When TaWSe4 [P-6m2] is calculated with r²SCAN, with independent particles, the Im(ñ) of the film at 365 nm is 1.43 and the n (film, λ = 365 nm) is 3.10.
We ran r²SCAN+rVV10 on WTlSbO$_{6}$(001) [Ima2, #46] (remark: may be polar) and found that its specific surface energy is 1.21 J m⁻².
We ran DFT-PBEsol on SnIn$_{3}$O$_{6}$ [R-3, #148] and found that its lowest principal resistivity ρ$_{min}$ at 300 K (phonon scattering only) is 15.15 micro-ohm cm, its ratio of the largest to the smallest principal resistivity is 1.04, its phonon-limited electrical resistivity at 77 K from the Ziman formula is 0.76 micro-ohm cm, its relative temperature coefficient of the electron-phonon resistivity, d(ln ρ)/dT, at 300 K is 0.478 % per K, its τ$_{Drude}$(300 K) is 26.9 fs and its Drude plasma frequency ω$_{p}$ from PBEsol is 3.44 eV.
We ran DFT-HSE06 on LaNb7O19 [P321] and found that its theoretical band-gap energy is 3.62 eV.
We ran DFT-PBEsol on sudburyite (PdSb) [P63/mmc] (wavelength: 633, thickness: 10) and found that its CIE 1976 colour parameter b* is 11, its CIE 1976 a,b chroma is 12, its integrated solar absorptance A$_{sol}$ of an optically flat surface is 28 %, its daylight transmittance at a film thickness of 10 nm is 30 %, its width of the energy window where the principal components of Re ε differ in sign is 0.00 eV and its polarization-dependent reflectance difference (633 nm) is 10 points.
We ran r²SCAN+rVV10 on olivine-type Mg$_{2}$GeS$_{4}$ and found that its shear modulus μ is 33 GPa and its E is 83 GPa.
We ran DFT-r2SCAN on Pm2Ag [P4/mmm] and found that its atomic volume is 28.7 A^3/atom.
We ran DFT-r2SCAN on Sn$_{2}$GaPd$_{8}$(101) [P4/mmm, #123] and found that its specific surface energy is 1.44 J m⁻².
When InK$_{2}$Sb [Pbcm, #57] is calculated with DFT-r2SCAN, the atomic volume is 35.8 A^3/atom.
We ran DFT-r2SCAN on Ta$_{2}$Zr$_{2}$C$_{3}$(101) [C2/m, #12] and found that its specific surface energy is 2.27 J m⁻².
When Al$_{2}$Zn$_{3}$Se$_{6}$ [R3, #146] is calculated with DFT-HSE06, the formation enthalpy is -0.93 eV atom⁻¹.
We ran DFT-r2SCAN on Ti$_{2}$Ge$_{3}$ [Cmce, #64] and found that its shear modulus μ is 60 GPa and its E is 153 GPa.